B₅P₂AsSb₂ in R3m, no. 160 (R3m-type order, 0% pairs of dissimilar atoms) was studied in DFT-PBEsol, where its relative energy vs. the R3m ordering with 25% heteroatomic pairs equals 1.958 meV atom⁻¹.

Hg₂SSe in R3m, no. 160 (R3m-type order, 38% pairs of dissimilar atoms) was studied in DFT-r2SCAN, where its relative energy vs. the R3m ordering with 25% heteroatomic pairs equals 0.086 meV atom⁻¹.

Cd₂STe in R3m, no. 160 (R3m-type order, 38% pairs of dissimilar atoms) was studied in DFT-HSE06, where its relative energy vs. the R3m ordering with 25% heteroatomic pairs equals 0.675 meV atom⁻¹.

magnesium mercury zinc telluride (Mg₂Hg₂ZnTe₅) in R3m, no. 160 (R3m-type order, 12% pairs of dissimilar atoms) was studied in OFR2 (remark: doubtful: it includes the strain energy of another functional's geometry), where its relative energy vs. the R3m ordering with 25% heteroatomic pairs equals 0.812 meV atom⁻¹.

TiSiC₂ in R3m, no. 160 (R3m-type order, 50% pairs of dissimilar atoms) was studied in RPA@r2SCAN, where its relative energy vs. the R3m ordering with 25% heteroatomic pairs equals 57.14 meV atom⁻¹.

Zn2SeTe in R3m (R3m order with 50% unlike pairs) was studied in Stillinger-Weber (force field), where its relative energy vs. the R3m ordering with 25% heteroatomic pairs equals 0.681 meV atom⁻¹.